Computed values

According to DFT-HSE06, the (10-11) surface of rhombohedral cobalt antimonide (Co2Sb3) [R-3c] (7.9 Å film) has a density of states within about 0.2 eV of the Fermi energy of 0.567 states/eV per atom.
At the DFT-r2SCAN level, the (100) surface of monoclinic TiV6Mn2 intermetallic [C2/m] (8.8 Å film) shows a density of states within about 0.2 eV of the Fermi energy of 1.199 states/eV per atom.
At the DFT-r2SCAN level, the hexagonal Y2PTe (11-20) surface [P63/mmc] (10.1 Å film) shows a density of states within about 0.2 eV of the Fermi energy of 0.306 states/eV per atom.
At the DFT-HSE06 level, the (11-20) surface of rhombohedral gold indium antimonide (Au4In2Sb) [R-3m] (3.6 Å film) shows a density of states within about 0.2 eV of the Fermi energy of 0.437 states/eV per atom.
At the DFT-PBEsol level, the (100) surface of orthorhombic yttrium niobium nitride (YNbN2) [Pnma] (11.2 Å film) shows a density of states within about 0.2 eV of the Fermi energy of 0.385 states/eV per atom.
According to BEEF-vdW, the (001) surface of cubic strontium palladium phosphide (SrPdP) [P213] (12.7 Å film) has a density of states within about 0.2 eV of the Fermi energy of 0.415 states/eV per atom.
According to DFT-r2SCAN, the (10-10) surface of trigonal niobium carbide (Nb2C) [P-3m1] (8.1 Å film) has a density of states within about 0.2 eV of the Fermi energy of 0.733 states/eV per atom.
According to WC, the (001) surface of CaMgIn [P4/nmm] (16.4 Å film) (remark: doubtful) has a density of states within about 0.2 eV of the Fermi energy of 0.605 states/eV per atom.
According to DFT-r2SCAN, the (11-20) surface of rhombohedral Rh4Co intermetallic [R-3m] (5.3 Å film) has a density of states within about 0.2 eV of the Fermi energy of 1.149 states/eV per atom, a spin polarization ratio near the Fermi energy of -10.90 % and a maximum atom-resolved spin moment of 2.258 μ_B.
At the MS-PBEl level, the (110) surface of tetragonal Zr2TiCu intermetallic [P4/mmm] (6.5 Å film) shows a density of states within about 0.2 eV of the Fermi energy of 1.424 states/eV per atom.
According to DFT-PBEsol, the (110) surface of orthorhombic iridium gallium germanide (IrGaGe2) [Cmcm] (10.7 Å film) has a density of states within about 0.2 eV of the Fermi energy of 0.311 states/eV per atom.
At the DFT-r2SCAN level, a (001) film of nickel silicide (NiSi) (about 8 Å thick, with Ti for the outermost Ni) shows a density of states within about 0.2 eV of the Fermi energy of 0.636 states/eV per atom.